DFT results

Bi4CuGeIr7Te3Se8 (space group R3) (temperature: 600, bands: hse06, carriers: electrons, doping: 19) was studied in AMSET without the carriers' screening of phonons (r2SCAN's bands fitted to HSE06's, with spin-orbit coupling), where its electron mobility at 600 K (AMSET) equals 30 cm² V⁻¹ s⁻¹, its electron drift mobility along the second-best axis at T = 600 K from AMSET equals 27 cm² V⁻¹ s⁻¹, its polar optical phonon (POP) fraction of intrinsic electron scattering at 600 K equals 98 %, its 1/τ_POP (electrons, pure crystal, 600 K) equals 88.5 per ps, its electron drift mobility μ computed using AMSET at a carrier density of 10¹⁹ cm⁻³ and 600 K equals 27 cm² V⁻¹ s⁻¹ and its AMSET n-type conductivity at 600 K for n = 10¹⁹ cm⁻³ equals 43 S/cm.
Ir1 S3 Sb1 (space group Pnma) (temperature: 600, bands: hse06, carriers: electrons, doping: 19) was studied in AMSET without the carriers' screening of phonons (r2SCAN's bands fitted to HSE06's, with spin-orbit coupling), where its electron mobility at 600 K (AMSET) equals 14 cm² V⁻¹ s⁻¹, its electron drift mobility along the second-best axis at T = 600 K from AMSET equals 17 cm² V⁻¹ s⁻¹, its polar optical phonon (POP) fraction of intrinsic electron scattering at 600 K equals 94 %, its 1/τ_POP (electrons, pure crystal, 600 K) equals 142.4 per ps, its electron drift mobility μ computed using AMSET at a carrier density of 10¹⁹ cm⁻³ and 600 K equals 13 cm² V⁻¹ s⁻¹ and its AMSET n-type conductivity at 600 K for n = 10¹⁹ cm⁻³ equals 21 S/cm.
Within AMSET without the carriers' screening of phonons (r2SCAN's bands fitted to HSE06's, with spin-orbit coupling), Bi3 La1 Sr3 (space group R3c) (temperature: 600, bands: hse06, carriers: electrons, doping: 19) is found to have an electron mobility at 600 K (AMSET) of 14 cm² V⁻¹ s⁻¹, an electron drift mobility along the second-best axis at T = 600 K from AMSET of 7 cm² V⁻¹ s⁻¹, a polar optical phonon (POP) fraction of intrinsic electron scattering at 600 K of 93 %, a 1/τ_POP (electrons, pure crystal, 600 K) of 184.3 per ps, an electron drift mobility μ computed using AMSET at a carrier density of 10¹⁹ cm⁻³ and 600 K of 13 cm² V⁻¹ s⁻¹ and an AMSET n-type conductivity at 600 K for n = 10¹⁹ cm⁻³ of 43 S/cm.